First-principles data

| Compound | Symmetry | System | Theory | Remark | Result |
|---|---|---|---|---|---|
| wurtzite GaN | P6$_3$mc, #186 | Si$_{\mathrm{Ga}}$–Li$_{\mathrm{Ga}}$ pair, lowest-energy configuration for each charge state | DD-r2SCAN | not checked against measurements | V$_{rel}$ (q = 0) -3.0 Å³; biaxial strain coefficient of the formation energy, (001) plane, tensile strain positive, charge state q = 0 35 meV/%; lowest slope of formation energy vs. tensile strain among defect orientations, uniaxial stress along [100], charge 0 10 meV/%; strain sensitivity of the defect formation energy under [100] uniaxial tensile stress, signed maximum over orientations (q = 0) 13 meV/% |
| cubic Y2O3 | Ia-3 | Zr on Y's site next to a vacancy of O, in its lowest form at each charge | HSEsol | not checked against measurements | V$_{rel}$ (q = 0) -3.0 Å³ |
| theta-Al$_2$O$_3$ | - | Si$_{\mathrm{Al}}$–Si$_{\mathrm{Al}}$ pair, lowest-energy configuration for each charge state | DD-r2SCAN | the pair may not be bound; not checked against measurements | Ω$_{rel}$ for q = +2 with E$_F$ at the valence-band maximum -3.1 Å³; relaxation volume (charge state +2, electron reservoir at the CBM) 11.4 Å³; formation energy shift per percent of tensile biaxial (001) strain, q = +2, at E$_F$ = E$_V$ 26 meV/%; dE_f/dε (uniaxial stress ∥ [100], tensile ε > 0, q = +2, E$_F$ = E$_{VBM}$) -12 meV/% |
| hafnon (HfSiO$_4$) | - | Si$_{\mathrm{Hf}}$–F$_{\mathrm{O}}$ pair, lowest-energy configuration for each charge state | DFT-HSE06 | not checked against measurements | Ω$_{rel}$ for q = +1 with E$_F$ at the valence-band maximum -6.1 Å³; relaxation volume (charge state +1, electron reservoir at the CBM) -2.2 Å³; formation energy shift per percent of tensile biaxial (001) strain, q = +1, at E$_F$ = E$_V$ 298 meV/%; rate of change of the formation energy with uniaxial-stress tensile strain along [100], q = +1, Fermi energy at the valence band edge, lowest value over orientations 60 meV/%; upper limit over orientations of the formation energy vs. tensile strain slope, uniaxial stress along [100], charge +1, Fermi energy at the valence band edge 224 meV/% |
| zincblende InP | - | V$_{\mathrm{In}}$–Sn$_{\mathrm{In}}$ pair, lowest-energy configuration for each charge state | DFT-HSE06 | - | Ω$_{rel}$ for q = -2 with E$_F$ at the valence-band maximum -21.1 Å³; relaxation volume (charge state -2, electron reservoir at the CBM) -49.4 Å³; min. slope of formation energy vs. (001) biaxial tensile strain across orientational variants of the defect, q = -2, E$_F$ = VBM 77 meV/%; upper bound over defect orientations of the formation energy change per unit tensile biaxial strain in the (001) plane, charge -2, Fermi level at VBM 88 meV/%; rate of change of the formation energy with uniaxial-stress tensile strain along [110], q = -2, Fermi energy at the valence band edge, lowest value over orientations 34 meV/%; upper limit over orientations of the formation energy vs. tensile strain slope, uniaxial stress along [110], charge -2, Fermi energy at the valence band edge 44 meV/% |
| 4H-SiC | P63mc | Ti on Si's site next to interstitial N, in its lowest form at each charge | DD-r2SCAN | not checked against measurements | V$_{rel}$ (q = 0) 14.8 Å³; biaxial strain coefficient of the formation energy, (001) plane, tensile strain positive, charge state q = 0 -547 meV/%; lowest slope of formation energy vs. tensile strain among defect orientations, uniaxial stress along [100], charge 0 -276 meV/%; strain sensitivity of the defect formation energy under [100] uniaxial tensile stress, signed maximum over orientations (q = 0) -103 meV/% |
| zincblende GaAs | F$\bar{4}$3m, #216 | Ni$_{\mathrm{Ga}}$ defect, lowest-energy configuration for each charge state | DFT-HSE06 | - | V$_{rel}$ (q = 0) -5.2 Å³; biaxial strain coefficient of the formation energy, (001) plane, tensile strain positive, charge state q = 0 27 meV/%; lowest slope of formation energy vs. tensile strain among defect orientations, uniaxial stress along [110], charge 0 8 meV/%; strain sensitivity of the defect formation energy under [110] uniaxial tensile stress, signed maximum over orientations (q = 0) 19 meV/% |
| rutile SnO$_2$ | - | V$_{\mathrm{O}}$–S$_{\mathrm{O}}$ pair, in the lowest-energy configuration along its migration path | DFT-PBEsol | a rival form or path lies close; not checked against measurements | Ω$_{rel}$ for q = +2 with E$_F$ at the valence-band maximum 11.4 Å³; relaxation volume (charge state +2, electron reservoir at the CBM) 28.6 Å³ |
| polar orthorhombic HfO$_2$ | Pca2$_1$, #29 | V$_{\mathrm{O}}$–Sc$_{\mathrm{Hf}}$ pair, lowest-energy configuration for each charge state | DD-r2SCAN | not checked against measurements | Ω$_{rel}$ for q = -1 with E$_F$ at the valence-band maximum -1.2 Å³; relaxation volume (charge state -1, electron reservoir at the CBM) -3.1 Å³; formation energy shift per percent of tensile biaxial (001) strain, q = -1, at E$_F$ = E$_V$ 7 meV/%; dE_f/dε (uniaxial stress ∥ [100], tensile ε > 0, q = -1, E$_F$ = E$_{VBM}$) 26 meV/% |
| zincblende GaP | - | H$_{\mathrm{i}}$–Zn$_{\mathrm{Ga}}$ pair, lowest-energy configuration for each charge state | DFT-r2SCAN | the pair may not be bound; not checked against measurements | Ω$_{rel}$ for q = -2 with E$_F$ at the valence-band maximum 2.4 Å³; relaxation volume (charge state -2, electron reservoir at the CBM) 8.5 Å³; min. slope of formation energy vs. (001) biaxial tensile strain across orientational variants of the defect, q = -2, E$_F$ = VBM -18 meV/%; upper bound over defect orientations of the formation energy change per unit tensile biaxial strain in the (001) plane, charge -2, Fermi level at VBM -14 meV/%; rate of change of the formation energy with uniaxial-stress tensile strain along [110], q = -2, Fermi energy at the valence band edge, lowest value over orientations -14 meV/%; upper limit over orientations of the formation energy vs. tensile strain slope, uniaxial stress along [110], charge -2, Fermi energy at the valence band edge 0 meV/% |
| cubic AlAs | - | Mn$_{\mathrm{Al}}$ defect, lowest-energy configuration for each charge state | DFT-HSE06 | not checked against measurements | Ω$_{rel}$ for q = +1 with E$_F$ at the valence-band maximum 3.8 Å³; relaxation volume (charge state +1, electron reservoir at the CBM) 0.3 Å³; formation energy shift per percent of tensile biaxial (001) strain, q = +1, at E$_F$ = E$_V$ -19 meV/%; rate of change of the formation energy with uniaxial-stress tensile strain along [110], q = +1, Fermi energy at the valence band edge, lowest value over orientations -32 meV/%; upper limit over orientations of the formation energy vs. tensile strain slope, uniaxial stress along [110], charge +1, Fermi energy at the valence band edge 14 meV/% |
| AuAl2 | Fm-3m | interstitial Ar, most stable site, Ar next to 8 Al and 6 Au | DFT-r2SCAN | rough, from a coarse k-mesh | trace of the relaxation volume tensor 21.5 Å³ |